Simulation summary

compound & space group & functional & absorption cross section per particle volume (C$_{abs}$/V) for a small sphere immersed in water, 400 to 700 nm [μm²/μm³] & absorption cross section per particle volume (C$_{abs}$/V) for a small sphere immersed in water, 700 to 1350 nm [μm²/μm³] \\
\hline
LaAu2Zn & Cmcm & DFT (r2SCAN) & 30 & 4.5 \\
Sc3VRu4 & P4/mmm & DFT (r2SCAN) & 11 & 5.0 \\
orthorhombic RuRh$_{5}$Al$_{6}$ & Immm & DFT (r2SCAN) & 16 & 6.1 \\
Ta6MoPt & I4/mmm & DFT (r2SCAN) & 12 & 3.8 \\
tetragonal Mn$_{2}$NiCuN & P4/mmm & DFT (r2SCAN) & 14 & 7.4 \\
rhombohedral CaLaTe$_{2}$ & R$\bar{3}$m & r2SCAN+rVV10 & 6.7 & 22 \\
tetragonal ZnGaAl$_{2}$ & P4/mmm & DFT (r2SCAN) & 2.8 & 1.1 \\
CrNi4Cu & P4/mmm & DFT (r2SCAN) & 13 & 3.6 \\
monoclinic Sc$_{2}$Rh$_{2}$Ga$_{3}$Ge & Cm & DFT (r2SCAN) & 17 & 6.4 \\
Ag2ZnAl & P4/mmm & DFT (r2SCAN) & 12 & 4.9 \\
hexagonal TaCrB$_{4}$ & P6/mmm & DFT (r2SCAN) & 14 & 3.8 \\
orthorhombic Pd$_{3}$BiSe & Imma & DFT (r2SCAN) & 21 & 5.1 \\
Pd2HfSn & Pmmn & DFT (r2SCAN) & 13 & 4.4 \\
LuTiGe & P4/nmm & DFT (r2SCAN) & 13 & 5.5 \\
tetragonal Sr$_{2}$AgZn$_{4}$In$_{3}$ & P$\bar{4}$m2 & DFT (r2SCAN) & 21 & 5.4 \\
orthorhombic Ca$_{2}$CuGa$_{3}$ & Pmm2 & DFT (r2SCAN) & 28 & 4.6 \\
orthorhombic Hf$_{3}$SnB & Cmcm & DFT (r2SCAN) & 15 & 6.5 \\
monoclinic TiPd$_{3}$Zn & C2/c & DFT (r2SCAN) & 12 & 4.4 \\
Mg3Hf5 & Pmm2 & DFT (r2SCAN) & 15 & 4.2 \\
hexagonal ErZnIn & P6$_{3}$/mmc & DFT (r2SCAN) & 17 & 6.5 \\
orthorhombic Ni$_{5}$In$_{3}$Sn$_{2}$ & Cmcm & DFT (r2SCAN) & 15 & 7.1 \\
rhombohedral Y$_{4}$Au$_{2}$Zn & R$\bar{3}$m & DFT (r2SCAN) & 26 & 7.5 \\
Y4CuS2 & Cmcm & DFT (r2SCAN) & 26 & 8.6 \\
tetragonal LaAu$_{2}$Sn$_{2}$ & I4/mmm & DFT (r2SCAN) & 14 & 4.5 \\